Compound	Space group	Theory	net spin moment [Bohr magnetons per atom]
CaNiF4	C2/c	r2SCAN+U	0.00
Y2VO5	C2/c	r2SCAN+U	0.12
Rb2NaCoF6	Immm	r2SCAN+U	0.00
Cr2As	P-62m	r²SCAN	0.27
CaMn3V4O12	Im-3	r²SCAN	0.95
CuTiF6	P-1	r²SCAN	0.00
SrRuO4	I41/a	r²SCAN	0.00
Ni3S2	Cmcm	r²SCAN	0.00
MgNiPtO4	Imma	r2SCAN+U	0.00
Ba2CuHgO4	P4/mmm	r²SCAN	0.00
Ag3NiF7	C2/m	r2SCAN+U	0.00
CrVO3	R3c	r2SCAN+U	0.00
CuPtO2	Pmna	r²SCAN	0.00
Rb2NaMnF6	I4/mmm	r2SCAN+U	0.40
LiFeP	P4/nmm	r²SCAN	0.00
CeCrS3	Pnma	r²SCAN	0.10
MnH2CPO6	C2/m	r2SCAN+U	0.00
LaCrSbO6	Cc	r2SCAN+U	0.00
CuRhF6	R-3	r²SCAN	0.25
Sr4TaVO8	Cmmm	r2SCAN+U	0.00
K2FeF4	I4/mmm	r2SCAN+U	0.00
Sr2MnHfO6	I4/m	r2SCAN+U	0.00
Ce3MnGaS7	P63	r²SCAN	0.00
Nb2Co7	Fmmm	r²SCAN	1.08
RbFe2Se3	Cmcm	r2SCAN+rVV10	0.00
Sr3CaMnO6	R-3c	r2SCAN+U	0.00
Ca2FeO3Cl	P4/nmm	r2SCAN+U	0.00
CrTi2F9	C2	r2SCAN+U	0.08
KUO3	Pm-3m	r2SCAN+U	0.00
BaMnN3	Cmcm	r²SCAN	0.00
La2CuFeO6	R-3	r2SCAN+U	0.30
SrIr2	Fd-3m	r²SCAN	0.16